Simulation summary

Within r2SCAN meta-GGA, vacancy-mediated manganese diffusion in cubic ZrC (zirconium carbide) [No. 225] (substitutional on the Zr site, paired with V_Zr) (remark: not checked against measurements; a lower path may be missing; activation energies built on it missed their lab check) is found to have a migration energy for three-dimensional diffusion of 4.74 eV and an energy of the highest solute–vacancy exchange transition state above the lowest-energy solute–vacancy pair of 4.46 eV.

Within B3LYP-D4/C-PCM, the first transition state in the aqueous cleavage of the Si-O bond of Si(GeH3)3-OH (a cluster model of SiGe) by water (helped by H3PO4) (3 further explicit waters, etchant at 1 mol/L, associative path; at this point: Si-O forms and 2 H transfers) is found to have a Si–O distance to the leaving group of 1.823 Å, an absolute value of the imaginary frequency of 321 1/cm, an incipient Si–O bond length of 2.520 Å and an angle between the incoming and leaving groups at the reaction center of 176 degrees.

Within HSE06 hybrid DFT, a defect pair of zinc at a substitutional site and a cobalt interstitial in diamond cubic silicon [No. 227] (charge 0, spin 1/2, about Cs symmetry, nucleus: Si with 4 Si at 2.34 to 2.36 Å, 4.8 Å from the atom with the most spin) (remark: the ground state is unsure; may be spin-contaminated) is found to have a Voronoi spin population of the atom of -0.038 electrons, a spin-up minus spin-down s occupation in the atom's PAW sphere of -0.002 electrons, a p-projected spin magnetization within the atom's PAW sphere of -0.017 electrons and a d-orbital spin population in the atom's PAW sphere of -0.001 electrons.

Within HSE06 ΔSCF on r2SCAN+rVV10 geometries, a surface O atom (bonded to 3 Hf, and to Ti of the adsorbate; 1.1 Å below the adsorbate-free surface's top heavy atom) beside the adsorbed product of the step O-H* + O-Ti(OiPr)3* → (O)2Ti(OiPr)2* + iPrOH (earlier: Ti(OiPr)4 binds at O-H and loses OiPr as iPrOH) on hydroxylated m-HfO₂(-111) with terminal and bridging OH coverages of 2.3 and 2.3 nm⁻² (areal coverage of 0.76 per square nanometer) (remark: its lab check passed, but had no case like this; the product may have lower forms) is found to have an O 1s core-level binding energy (CLBE, from the surface's pre-adsorption vacuum level, aligned to one measured peak) of 535.22 eV and an O 1s CLS relative to the substrate component of 0.03 eV.

the reaction N2O* → NO* + N* on Ru(0001) precovered with 1.9 (Cp) per nm² (1.59 nm² cell) was studied in rev-vdW-DF2 (remark: not checked against measurements), where its reaction energy with each species adsorbed separately equals -2.02 eV.

Within r2SCAN meta-GGA, vacancy-mediated indium diffusion in tetragonal Ru₂Al₃ [No. 139] (substitutional on the Ru site, paired with V_Ru) is found to have a Bader charge on In in the most stable configuration of -0.83 e, an In magnetic moment in the lowest-energy configuration of 0 Bohr magnetons, a ΔV_rel (ground state) of 8.7 Å^3, a minimum In-Al distance in the ground state of 2.71 Å and a minimum In-Ru distance in the ground state of 2.80 Å.

Within r2SCAN meta-GGA, an O atom (bonded to 2 Ga and 1 Zn at 1.84 to 2.03 Å) in amorphous Ga-Zn-O with Ga:Zn = 1:1 (undefected host, quenched structure no. 4) (remark: such values missed their lab check; a learned potential made the glass) is found to have a C_Q (e²qQ/h) of ¹⁷O of 3.71 MHz and an asymmetry parameter η of the electric field gradient tensor of 0.47.

Cl on O's site next to Li on Ga's site in β-Ga2O3 [C2/m] (charge +1, spin 1, on the Ga site with 4 O at a mean 1.84 Å and the O site with 3 Ga at a mean 1.91 Å, about Cs symmetry, nucleus: Cl with 1 Li at 2.24 Å and 2 Ga at 2.35 Å, part of the defect, 3.01 Å from the atom with the most spin) was studied in HSE06 hybrid DFT, where its ³⁵Cl quadrupole coupling constant equals 15.7 MHz, its η_Q equals 0.15, its Voronoi spin population of the atom equals 0.021 electrons, its spin-up minus spin-down s occupation in the atom's PAW sphere equals 0.001 electrons and its p-projected spin magnetization within the atom's PAW sphere equals 0.019 electrons.

Within r2SCAN meta-GGA, a defect pair of substitutional aluminum on the gallium site and substitutional phosphorus on the nitrogen site in α-gallium nitride (total magnetization (μB): 1 for q = +1, 0 for q = 0) (remark: the pair isn't bound at some charges; one charge would lose its carrier to a band; depends on the cell's size; from an extrapolated curve; such barriers missed their lab check, and real ones can be far lower) is found to have a classical electron capture barrier at charge +1 from the configuration coordinate diagram of 2.32 eV and a Marcus barrier for hole capture in charge state 0 of 0.10 eV.

Within RPBE, Ru-for-Si substitution at the (011) twin interface in TiSi₂ with the C54 structure (Γ = 1/1.13 atoms/nm², orthorhombic axes labelled so that a < b < c) (remark: not checked against measurements; the fracture surfaces are metastable) is found to have a Rice-Wang change in cleavage work per impurity atom (negative when embrittling), impurity at its minimum-energy site on either cleaved surface of -0.92 eV.

Within binary-encounter-Bethe (BEB) theory on G0W0 levels//ωB97X-D3(BJ), gaseous SiH3(NEtMe) (name: (ethylmethylamino)silane) (remark: not checked against measurements) is found to have an electron-impact TICS at 10 eV of 0.197 Å², an electron-impact TICS at 12 eV of 0.509 Å², an electron-impact TICS at 15 eV of 2.06 Å², an electron-impact TICS at 20 eV of 5.70 Å², an electron-impact TICS at 30 eV of 11.0 Å² and an electron-impact TICS at 50 eV of 15.0 Å².

A platinum interstitial in 4H-silicon carbide (4H polytype, neutral charge state, 1e20 cm^-3, 300 K, within the RTA) was studied in PBEsol (partly with r2SCAN force constants) + T-matrix and Boltzmann transport (remark: the same calculation in r2SCAN missed its lab check; from a small supercell, whose images affect the defect strongly), where its phonon frequency at 50% thermal conductivity accumulation equals 4.7 THz and its phonon mean free path at 50% cumulative thermal conductivity equals 76 nm.